ωB97X-D3(BJ) predicts that gaseous Se(NH2)(NEt2)⁻ (doublet, anion of: amido(diethylamido)selenium) (remark: the ion is at best metastable) has a net atomic charge of selenium in the Hirshfeld scheme of -0.18 e, a Hirshfeld charge on the NH2 ligand of -0.31 e, a NEt2 ligand charge (Hirshfeld) of -0.51 e, a Hirshfeld atomic spin population of selenium of 0.43, a Hirshfeld spin population of the amido group of 0.28 and a Hirshfeld α − β electron population on the N(CH₂CH₃)₂ ligand of 0.29.

ωB97X-D3(BJ) gives gaseous Se(OH)(OtBu) (name: (tert-butoxo)(hydroxo)selenium) a net atomic charge of selenium in the Hirshfeld scheme of 0.21 e, a Hirshfeld charge on the hydroxyl group of -0.10 e and a Hirshfeld partial charge of the tert-butoxo ligand of -0.11 e.

ωB97X-D3(BJ) gives gaseous Se(NH2)(NHtBu)⁻ (doublet, anion of: amido(tert-butylamido)selenium) (remark: the ion is at best metastable) a net atomic charge of selenium in the Hirshfeld scheme of -0.23 e, a Hirshfeld charge on the NH2 ligand of -0.33 e, a Hirshfeld charge on the tert-butylamido ligand of -0.43 e, a Hirshfeld atomic spin population of selenium of 0.44, a Hirshfeld spin population of the amido group of 0.28 and a Hirshfeld α−β population summed over the NHtBu ligand of 0.28.